{"compound": "alpha-Al2O3", "space_group": "R-3c, no. 167", "system": "vacancy–carbon complex (V_Al–C_Al), charge +1, spin 3/2, about C1 symmetry, nucleus: O with 4 Al at 1.87 to 2.01 Å, 6.79 Å from the atom with the most spin", "method": "hybrid DFT (HSE06)", "remark": "a state with opposed spins is lower; the ground state is unsure", "smallest-magnitude principal value of the ¹⁷O hyperfine tensor [MHz]": -1.11, "principal component of A(¹⁷O) with the second-largest magnitude [MHz]": -1.15, "principal component of A(¹⁷O) with the largest absolute value [MHz]": -24.1, "core contribution to the ¹⁷O Fermi contact term [MHz]": 6.25}
{"compound": "wurtzite AlN", "space_group": "P63mc", "system": "Cl on N's site, charge +2, no free-carrier scattering, 1e20 defects/cm³, averaged over directions", "method": "r2SCAN + T-matrix and Boltzmann transport", "remark": "this method missed its lab check on dopants that give free carriers; the defect's scattering is probably a little low", "lattice thermal conductivity κL at room temperature including only the force-constant perturbation of the defect [W/(m K)]": 196}
{"compound": "(Mg, Hf) co-doped layered hexagonal AlN with 8.33% Mg and 8.33% Hf on the cation sites, layers held flat", "system": "σ = 0, single SQS configuration, Al40Mg4Hf4N48", "method": "r2SCAN+rVV10", "N effective coordination number": 4.6, "average bond length of N [Å]": 1.971}
{"compound": "amorphous MoO3 slab with a surface OH density of 4.1 per nm², modeling the native oxide on molybdenum", "system": "reaction BuSH → SBu* + H* (by S-H scission; BuSH = butanethiol), 1.46 nm² supercell", "method": "optB88-vdW//r2SCAN+rVV10", "remark": "r2SCAN+rVV10 missed its lab check on barriers; from a constrained structure, not a true saddle; one patch of a glass that a learned potential made", "activation barrier from the adsorbed state [eV]": 1.28, "energy of the transition state with respect to the separated reactants [eV]": 0.25}
{"compound": "Mo(110)-(2×1) with 0.5 ML of O in threefold hollow sites", "system": "surface Mo atom (bonded to O and 10 Mo, and to N of the adsorbate; 0.9 Å below the adsorbate-free surface's top heavy atom; one of 2 alike) beside reacted Hf(NMe2)4 (split into C6H18HfN3 (on Mo and O) and C2H6N (on Mo)), surface coverage 0.89 nm⁻²", "method": "RPBE ΔSCF on r2SCAN+rVV10 geometries", "remark": "its lab check passed, but had no case like this; other products may be lower", "molybdenum 3d5/2 electron binding energy below the Fermi level after calibration against a single experimental peak [eV]": 227.98, "Mo 3d5/2 core-level shift with respect to the substrate line [eV]": 0.08}
{"compound": "amorphous SiO2 surface with an OH density of 4.1 nm⁻²", "system": "reaction O-H* + HfCp2Cl2 → O-Hf(C5H5)2Cl* + HCl (HfCp2Cl2 = dichlorobis(cyclopentadienyl)hafnium) at a full inhibitor layer of bis(dimethylamino)dimethylsilane (bound by SiMe2(NMe2)2 + H* → SiC4H12N* + C2H7N; 2.1 per nm²), 1.45 nm² supercell", "method": "r2SCAN+rVV10", "remark": "an unconfirmed saddle; one patch of a glass that a learned potential made; the slab has a lower form", "net Bader charge of the reacting O atom at the TS [e]": -1.50, "net Bader charge of the reacting H atom at the TS [e]": 0.48, "net Bader charge of the reacting Hf atom at the TS [e]": 2.30, "net Bader charge of the reacting Cl atom at the TS [e]": -0.56}
{"compound": "wurtzite AlN with Mg on 12.5% of the cation sites and Zr on 12.5% of the cation sites", "system": "stress-free, one quasi-random Al36Mg6Zr6N48 cell", "method": "r2SCAN+rVV10", "mean Al charge state from Bader partitioning, positive for electron loss [e]": 2.49, "mean Zr charge state from Bader partitioning, positive for electron loss [e]": 2.29, "mean Mg charge state from Bader partitioning, positive for electron loss [e]": 1.70, "mean N charge state from Bader partitioning, positive for electron loss [e]": -2.37}
{"compound": "gas-phase dissociative electron attachment e⁻ + Hf(OMe)4(NHMe2) → Hf(OMe)3(NHMe2)⁻ + OCH3", "method": "B2GP-PLYP-D3(BJ)//ωB97X-D3(BJ)", "remark": "not checked against measurements", "thermodynamic threshold energy at 0 K [eV]": 5.23}
{"compound": "shorted MIM capacitor with a wurtzite AlN(0001) layer and SrNbO3(001) electrodes (NbO2 termination)", "system": "t = 8 cation planes, SrNbO3 (Pm-3m perovskite) strained to film, abrupt, single-domain", "method": "r2SCAN+rVV10", "remark": "not checked against measurements; the electrode is strained by up to 5.7%; an electrode reconstructed", "out-of-plane polarisation at the film centre normalised to the bulk value [%]": 99}
{"compound": "gaseous Si(OEt)2⁺", "system": "doublet, cation of: diethoxosilicon", "method": "ωB97X-D3(BJ)", "ZPE correction [eV]": 3.890}
{"compound": "polar orthorhombic (Pca21) ZrO2 with V on 12.5% of the cation sites and N on 6.25% of the anion sites", "system": "stress-free, one quasi-random Zr28V4O60N4 cell, single domain, axis 1 the long one and 3 along the polarization as counted from fluorite", "method": "DFT (LDA)", "remark": "not checked against measurements; a more distorted form of the stress-free polar phase is lower", "e33 [C/m2]": -2.27, "e31 [C/m2]": -3.21, "e32 [C/m2]": -2.70, "e15 [C/m2]": -0.47, "e24 [C/m2]": 0.80}
{"compound": "freestanding (101)-oriented ZrO2 thin film 8 cation layers thick, cut from the ferroelectric orthorhombic Pca2_1 phase", "system": "[001] polar axis, oxygen replaced with nitrogen on the positive face and with fluorine on the negative, 1 per face per 37 Å² cell", "method": "r2SCAN+rVV10", "remark": "not checked against measurements", "distance between cation planes 7 and 8, counting from the positively polarised side [Å]": 1.654}
{"compound": "amorphous In-Ga-Zn-O (In:Ga:Zn = 1:1:4)", "system": "In atom (neighbours O at 2.08, 2.10, 2.14, 2.18 and 2.41 Å; nearest metal Zn at 3.23 Å; 2.12 Å from the defect) at an O vacancy (charge +2; the missing O was bonded to 1 In, 1 Ga and 1 Zn; nearest metals Ga at 1.9 Å, In at 2.1 Å, Zn at 2.3 Å, Zn at 3.2 Å and Zn at 3.3 Å)", "method": "HSE06 on r2SCAN geometries", "remark": "such values missed their lab check, which had only other elements; a learned potential made the glass; includes a lasting rearrangement of the glass", "indium-115 quadrupolar coupling C_Q [MHz]": -197, "quadrupole asymmetry parameter η": 0.65}
{"compound": "amorphous In-Ga-Zn oxide (In:Ga:Zn = 1:3:2)", "system": "O atom (neighbours Ga at 1.86 Å (which has 4 O), Ga at 1.91 Å (4 O), Zn at 1.98 Å (4 O), Ga at 2.29 Å (6 O); 3.93 Å from the defect) at interstitial H (charge -1; as H on metal; nearest metals In at 1.7 Å, Zn at 1.9 Å, Ga at 2.3 Å, Ga at 2.9 Å and In at 3.3 Å)", "method": "LAK ΔSCF on r2SCAN geometries", "remark": "not checked against measurements; a learned potential made the glass; usually not the lowest form at this charge; without the cell's charged background, about 0.2 eV higher per unit of positive charge", "O 1s XPS binding energy shift vs. the mean over O atoms in the defect-free film [eV]": 0.05}
{"compound": "an O vacancy in amorphous InGaZnO4", "system": "168-atom sample no. 6", "method": "r2SCAN + transition-state theory", "remark": "a learned potential made the glass; not checked against measurements", "lg(D / cm² s⁻¹) at 100 °C for q = +2": -18.6, "lg(D / cm² s⁻¹) at 200 °C for q = +2": -14.9, "lg(D / cm² s⁻¹) at 300 °C for q = +2": -12.6, "lg(D / cm² s⁻¹) at 400 °C for q = +2": -11.1}
{"compound": "reaction Rh(Me-amd)* + O* → Rh* + CH3NC(CH3)(O)NCH3* on Rh(111)", "system": "Me-amd: N,N'-dimethylacetamidinate", "method": "RPBE//rev-vdW-DF2", "remark": "the saddle is only one stage's, and another may be higher; the barrier may be too low, as DFT didn't follow the whole path; DFT didn't follow the whole path; the top lies below the separated reactants or products", "reaction barrier referenced to the separately adsorbed reactants [eV]": 1.01}
{"compound": "NH2 on Ir(111) precovered with 0.25 ML O in fcc sites, (2×2) cell", "system": "undissociated, 0.98 molecules/nm²", "method": "RPBE", "minimum N-Ir distance between adsorbate N and surface Ir [Å]": 2.08}
{"compound": "the gas-phase ion-pair formation e⁻ + AlHEt → AlEt⁺ + H⁻ + e⁻", "method": "B2GP-PLYP-D3(BJ)//ωB97X-D3(BJ)", "remark": "not checked against measurements", "thermodynamic threshold energy at 0 K [eV]": 8.86}
{"compound": "Al–O bond rupture by aqueous H3PO4 attack on aluminum silicate modeled as the [Al(OH)3–OSi(OH)3]⁻ cluster", "system": "explicit solvation by 3 further H2O, 1 mol dm⁻³ etchant, mechanism in which the metal first coordinates the new ligand", "method": "PBE0-D3(BJ)/SMD//B3LYP-D4", "remark": "this method missed its lab check; the metal has fewer neighbors than in many solids, so may react far more easily than its film; the metal may hold too few waters; ωB97M-V's barriers on metals are below measured ones; forms with a further bridge, which can be much lower, were left out", "largest free energy barrier at 25 °C measured from the reactants or any preceding minimum [kJ mol⁻¹]": 48.3, "decadic logarithm of the Eyring–Polanyi rate per bond in s⁻¹ at 25 °C with etchant at 1 mol dm⁻³": 4.3}
{"compound": "bare Cu(111) surface", "system": "tetrakis(dimethylamido)hafnium adsorbed on a full inhibitor layer of (dimethylamino)dimethyl(octyl)silane (bound by SiMe2(nOct)(NMe2) → SiC12H28N* + ½ H2; 1.3 per nm²), less one molecule per cell,, 1.48 nm² supercell", "method": "r2SCAN+rVV10", "remark": "not checked against measurements", "energy change on adsorption of the intact molecule (negative if bound) [eV]": -1.58}
{"compound": "(001)-oriented CuCl2 surface", "system": "reaction Cu* + Cl* + HCOOH(g) → Cu(HCOO)* + HCl(g) at a top Cu atom (originally bonded to 4 Cl), 1.67 nm² surface cell", "method": "rev-vdW-DF2//r2SCAN+rVV10", "remark": "not checked against measurements; a lower magnetic state may exist; its electronic state is in doubt", "reaction energy ΔE for taking up the ligand [eV]": 0.62}
{"compound": "decomposition of surface-bound Al(CH3)2Br to surface-bound Al(CH3)2 and bromine adatom on W(110)", "method": "harmonic transition-state theory on r2SCAN+rVV10//rev-vdW-DF2", "remark": "the same calculation in rev-vdW-DF2 missed its lab check on barriers; no saddle was found on the path; a reactant or product has no intact minimum", "log10 kb (s⁻¹ per site, unit coverages) at 300 °C": 11.1}
{"compound": "single gas-phase pair of neutral Co and Ba atoms", "system": "lowest electronic state found, relative to the separated-atom limit", "method": "scalar-relativistic Hartree-Fock", "remark": "not checked against measurements", "interatomic potential at 0.7 Å [eV]": 698.6, "interatomic potential at 0.8 Å [eV]": 419.6, "interatomic potential at 0.9 Å [eV]": 252.6, "interatomic potential at 1 Å [eV]": 154.3, "interatomic potential at 1.1 Å [eV]": 96.55, "interatomic potential at 1.2 Å [eV]": 62.08}
{"compound": "AlHI2* → AlHI* + I* on the Al-terminated Al3Ti(110) surface", "method": "harmonic transition-state theory on RPBE//rev-vdW-DF2", "log10(k1/s⁻¹), forward step, T = 200 °C": 9.9, "log10(k1/s⁻¹), forward step, T = 300 °C": 10.4, "log10(k1/s⁻¹), forward step, T = 400 °C": 10.7, "log10 kb (s⁻¹ per site, unit coverages) at 300 °C": 11.5, "log₁₀ of the surface reaction probability per collision from the gas phase at 300 °C": 0.0}
{"compound": "one Ti atom on suspended single-layer 1H-MoSe2 with a vacancy cluster of one Mo plus three nearest-neighbour Se atoms, cut from the top face", "system": "where the adatom comes to rest after approaching the upper face", "method": "r2SCAN+rVV10", "remark": "this method missed its lab check", "z − z_mid, with z_mid the mid-plane of the sheet [Å]": 0.14}
{"compound": "amorphous In-Zn mixed oxide with a molar In-to-Zn ratio of 1:2", "system": "O atom (bonded to 1 In and 2 Zn; to 2 In and 2 Zn without the defect; 2.76 Å from the defect) at an O vacancy (charge +2; the missing O was bonded to 3 In and 2 Zn; nearest metals Zn at 2.2 Å, In at 2.4 Å, In at 2.4 Å, Zn at 2.4 Å and In at 2.6 Å)", "method": "DFT (r2SCAN)", "remark": "such values missed their lab check; a learned potential made the glass", "oxygen-17 quadrupolar coupling C_Q [MHz]": -2.65, "quadrupole asymmetry parameter η": 0.82}
{"compound": "4H-CSi", "system": "oxygen–oxygen complex (O_i–O_i), 4H polytype, charge 0, on the C site with 4 Si at 1.88 to 1.90 Å, atom: C with 2 O at 1.40 to 1.42 Å and 2 Si at 1.85 Å, 1.4 Å from the defect", "method": "HSE06 ΔSCF on r2SCAN geometries", "remark": "such values missed their lab check", "C 1s binding energy shift with respect to the corresponding site in the pristine bulk [eV]": 3.23, "C 1s binding energy minus its site-averaged value in the defect-free lattice [eV]": 3.20}
{"compound": "Cl⁻ formation from gaseous CF3Cl by electron-induced ion-pair dissociation, leaving CF3⁺", "method": "B2GP-PLYP-D3(BJ)//ωB97X-D3(BJ)", "remark": "not checked against measurements", "thermodynamic threshold energy at 0 K [eV]": 9.11}
{"compound": "RhF_ad → Rh_ad + F_ad on RhAl (110) (Al/Rh termination)", "method": "harmonic transition-state theory on rev-vdW-DF2", "remark": "this method missed its lab check on barriers", "log10(k1/s⁻¹), forward step, T = 200 °C": 8.3, "log10(k1/s⁻¹), forward step, T = 300 °C": 9.0, "log10(k1/s⁻¹), forward step, T = 400 °C": 9.6, "log10 kb (s⁻¹ per site, unit coverages) at 300 °C": 4.0}
{"compound": "gaseous Rh(acac)3", "system": "name: tris(acetylacetonato)rhodium", "method": "ωB97M-V//ωB97X-D3(BJ)", "O 2p character of the orbital vacated on vertical ionization [%]": 37, "C 2p character of the orbital vacated on vertical ionization [%]": 37, "Rh 4d character of the orbital vacated on vertical ionization [%]": 23, "root-mean-square radius of the orbital emptied on vertical ionisation [Å]": 2.1}
{"compound": "substitutional Ag at a top-layer Al site of the Al-terminated γ-TiAl(110) surface", "system": "Miller indices in the 4-atom cell setting", "method": "BEEF-vdW on rescaled rev-vdW-DF2 geometries", "remark": "the same calculation in rev-vdW-DF2 missed its lab check on pure metals", "substitutional formation energy E_form (Ag supplied by solid silver, Al removed to solid aluminum) [eV]": 0.36, "E_segr from a like site at 5.5 Å depth to this site (negative if exothermic) [eV]": -0.75}
{"compound": "wurtzite AlN co-doped with Zn (8.33% of cation sites) and Si (8.33% of cation sites)", "system": "(0001) film, biaxial strain ε = -3%, one quasi-random cation arrangement in an Al40Zn4Si4N48 cell", "method": "r2SCAN+rVV10", "cell volume per cation [Å^3]": 19.85, "ratio of lattice constants c/a": 1.685, "average internal parameter u": 0.3724, "average in-plane normal stress, (σ1 + σ2)/2, tension positive [GPa]": -16.0}